DFT results

* CuSnO₂ (space group P4mm, No. 99), Au_Cu center, 1 in 8: PBE+D3(BJ) unit-cell edge length a 3.888 Å, average distance from the dopant site to its 4 nearest neighbors 2.066 Å, lattice volume change on a per-atom basis 2.571 %
* AgTe2Se (space group I4/mmm), (100) surface, 5.8 Å film: DFT (PBE) mean nearest-neighbour (NN) spacing 2.727 Å, separation of the film's two opposite outermost atomic planes 3.562 Å, minimum nearest-neighbour distance 2.604 Å
* Ti₂NbTa₂C₅ (space group R3m, No. 160): DFT (PBEsol) density of states N(E) averaged over approximately E_F ± 0.4 eV 0.306 states/eV per atom
* WMoGeSi3 (space group Amm2), (010) surface, 9.2 Å film: DFT (r2SCAN) specific surface energy 2.21 J/m2
* Na4HgP2 (space group R-3m), Sn substituting for P, 1 in 8: hybrid DFT (HSE06) calculated largest spacing between adjacent energy levels near the Fermi level 0.590 eV, calculated highest occupied to lowest unoccupied eigenvalue gap 0.000 eV, total magnetic moment per cell 1 μ_B, max. atomic spin moment m_s 0.392 μ_B
* Mg2CdO3 (space group Immm), (010) surface, 6.7 Å film: DFT (PBE) (remark: doubtful: it includes the strain energy of another functional's geometry) specific surface energy 0.56 J/m2
* HfZrSe₄(100) (space group I4̄m2, No. 119), 5.3 Å film: DFT (PBE) (remark: doubtful: it includes the strain energy of another functional's geometry) specific surface energy 0.15 J/m2
* RuPtGeSi(100) (space group P2₁, No. 4), 9.6 Å film: DFT (PBE) workfunction 4.58 eV
* NiO (space group R-3m): LDA+U max. atomic spin moment m_s 1.687 μ_B; vs measured: ordered moment = 2 μB (rhombohedral, for Ni, neutron diffraction)
* WSSe (space group P3̄m1, No. 164): PBE+D3(BJ) ΔE_f -0.75 eV per atom
* Mo₄S₅Te₃ (space group P3m1, No. 156), molybdenum-site vanadium (site 4 of 4), 1 in 16: DFT (LDA) (remark: doubtful) total magnetic moment per cell 0.000 μ_B, max. atomic spin moment m_s 0.000 μ_B
* half-Heusler TaRuSb, Mn_Ru center, 1 in 8: DFT (PBEsol) (remark: doubtful: the moment doesn't fit the electron count, so bands are partly filled on this k-mesh) total magnetic moment per cell 0.642 μ_B, max. atomic spin moment m_s 0.451 μ_B
* MgZnSe₂(112̄0) (space group R3m, No. 160), 6.1 Å film: HSE06@PBE VBM depth below vacuum 6.43 eV
* Ti₂SO (space group Imm2, No. 44): DFT (PBEsol) lowest optical phonon frequency at Γ (imaginary shown as negative) 205.4 1/cm
* ThAu₂Al₂ (space group P4/nmm, No. 129), La_Th center, 10% La: DFT (LDA) density of states N(E) averaged over approximately E_F ± 0.4 eV 0.464 states/eV per atom
* K₂TaNbO₆ (space group P4/mmm, No. 123): hybrid DFT (HSE06) calculated band gap 3.09 eV; vs measured: KTa0.5Nb0.5O3 (alloy): band gap = 3.6 eV
* HfSTe (space group P3m1), sheet, 4 layers: PBE+D3(BJ) mean nearest-neighbour (NN) spacing 2.652 Å, thickness d from the bottommost to the topmost atom 22.00 Å, average layer spacing d_avg 6.254 Å
* ZrMoN₂ (space group P6̄m2, No. 187): DFT (PBEsol) unit-cell edge length a 2.940 Å, lattice parameter c 5.827 Å
* HfTiN (space group Cmmm): DFT (PBE) ΔE_f -1.40 eV per atom
* WMo₃O₁₂ (space group Cm, No. 8), 2D slab, 2 layers: HSE06@PBE (remark: doubtful) VBM depth below vacuum 9.77 eV
* Janus SnSSe (space group P3m1), sheet, 1 layer: PBE+D3 (remark: doubtful) E_vac − E_CBM 5.35 eV
* TiO2(B) (space group C2/m), (100) surface, 17.5 Å film: DFT (PBEsol) E_vac − E_CBM 4.73 eV; vs measured: TiO2 (phase not stated): electron affinity = 4.1 eV (from conduction band minimum versus vacuum)
* face-centered cubic iridium: WC density of states N(E) averaged over approximately E_F ± 0.4 eV 0.991 states/eV per atom
* NaLiGeTeO₆ (space group R3, No. 146): MACE-MPA-0 (machine-learned potential) ΔE_f -1.72 eV per atom